formula	case	theory	remark	In 1s binding energy shift in the initial-state approximation, relative to the In mean in the pristine film [eV]	initial-state ΔBE(In 1s) vs. the same atom without the defect [eV]
amorphous In-Ga oxide (In:Ga = 3:1)	In atom (bonded to 6 O; to 5 O without the defect; 3.86 Å from the defect) at interstitial H (charge -1; as H on metal; nearest metals Ga at 1.5 Å, In at 2.3 Å, In at 2.5 Å, In at 3.3 Å and Ga at 3.4 Å)	r2SCAN	not checked against measurements; a learned potential made the glass; usually not the lowest form at this charge; includes a lasting rearrangement of the glass; without the cell's charged background, about 0.2 eV higher per unit of positive charge; with the core hole its sign may differ	0.09	0.04
amorphous In-Ga-Zn oxide (In:Ga:Zn = 1:3:2)	In atom (bonded to 5 O; 3.91 Å from the defect) at an O vacancy (charge 0; the missing O was bonded to 2 In, 1 Ga and 1 Zn; nearest metals In at 1.4 Å, Ga at 1.6 Å, In at 2.5 Å, Zn at 2.6 Å and Ga at 3.7 Å)	r2SCAN	not checked against measurements; a learned potential made the glass; with the core hole its sign may differ	0.01	-0.07
amorphous multicomponent oxide with In, Ga and Zn cations in a mole ratio of 3:1:2	In atom (bonded to 5 O; 2.33 Å from the defect) at an O vacancy (charge +2; the missing O was bonded to 3 In and 1 Zn; nearest metals Zn at 1.9 Å, In at 2.3 Å, In at 2.4 Å, In at 2.6 Å and In at 3.4 Å)	r2SCAN	not checked against measurements; a learned potential made the glass; includes a lasting rearrangement of the glass; without the cell's charged background, about 0.2 eV higher per unit of positive charge; with the core hole its sign may differ	0.04	0.09
amorphous InGaZnO4 of low density (4.75 g/cm³)	In atom (bonded to 5 O; to 6 O without the defect; 2.43 Å from the defect) at an O vacancy (charge +2; the missing O was bonded to 3 In and 1 Ga; nearest metals In at 2.0 Å, Ga at 2.2 Å, In at 2.4 Å, In at 2.8 Å and Zn at 3.5 Å)	r2SCAN	not checked against measurements; a learned potential made the glass; without the cell's charged background, about 0.2 eV higher per unit of positive charge; with the core hole its sign may differ	0.10	0.31
amorphous In-Ga-Zn oxide (In:Ga:Zn = 5:1:6)	In atom (bonded to 5 O; 2.49 Å from the defect) at an O vacancy holding two H (charge +2; as one H on metal and a hydroxyl; the missing O was bonded to 3 In; nearest metals In at 2.0 Å, In at 2.3 Å, In at 2.6 Å, In at 2.9 Å and In at 3.3 Å)	r2SCAN	not checked against measurements; a learned potential made the glass; without the cell's charged background, about 0.2 eV higher per unit of positive charge; with the core hole its sign may differ	0.33	0.38
amorphous multicomponent oxide with In, Ga and Zn cations in a mole ratio of 1:2:1	In atom (bonded to 6 O; 3.59 Å from the defect) at interstitial H (charge -1; as H on metal; nearest metals Zn at 1.7 Å, Ga at 1.9 Å, Zn at 2.6 Å, Ga at 2.9 Å and In at 3.0 Å)	r2SCAN	not checked against measurements; a learned potential made the glass; usually not the lowest form at this charge; includes a lasting rearrangement of the glass; without the cell's charged background, about 0.2 eV higher per unit of positive charge; with the core hole its sign may differ	-1.17	-0.65
amorphous multicomponent oxide with In, Ga and Zn cations in a mole ratio of 2:1:1	In atom (bonded to 5 O; 2.21 Å from the defect) at an O vacancy (charge +2; the missing O was bonded to 2 In and 1 Zn; nearest metals In at 2.2 Å, Zn at 2.4 Å, In at 2.4 Å, In at 3.1 Å and Zn at 3.2 Å)	r2SCAN	not checked against measurements; a learned potential made the glass; without the cell's charged background, about 0.2 eV higher per unit of positive charge; with the core hole its sign may differ	0.26	0.26
amorphous In-Ga-Zn oxide (In:Ga:Zn = 10:1:1)	In atom (bonded to 5 O; 3.42 Å from the defect) at interstitial H (charge -1; as a hydroxyl; nearest metals Zn at 2.5 Å, In at 2.6 Å, In at 2.7 Å, In at 3.4 Å and In at 3.6 Å)	r2SCAN	not checked against measurements; a learned potential made the glass; it may ionize in a larger cell; metals trap two of the electrons, and in HSE06 such forms are almost never as stable as charge +1; includes a lasting rearrangement of the glass; without the cell's charged background, about 0.2 eV higher per unit of positive charge; with the core hole its sign may differ	-0.04	-0.02